Crystal	System	Functional	Remark	Result
α-cristobalite SiO2(101) with 4.9 single silanols per nm²	band of the bend of CH bonded to two C and Hf (mixed with the rock of CH3 bonded to N; the 3rd highest in wavenumber of 6 such; 2 modes per cell) at the reacting site after the step O-H* + HfCp(NMe2)3 → O-Hf(C5H5)(NMe2)2* + HNMe2, 1.6 nm² cell	PBEsol	not checked against measurements; the product may have lower forms	infrared intensity (per cell, field normal to the surface) 7.0 km/mol
H-capped (001) face of silicon with 2×1 periodicity	band of the twist of GeH2 bonded to two Si (mixed with the wag of GeH2 bonded to two Si; 2 modes per cell) at the reacting site before the step H* + H* → H2(g) (with one atom from each of two neighbouring top atoms that aren't dimerised (GeH-H and GeH-H); each site atom also has an outer H), cell area 2.4 nm²	PBEsol	not checked against measurements; rough, from few k-points	infrared intensity (per cell, summed over both in-plane directions) 330 km/mol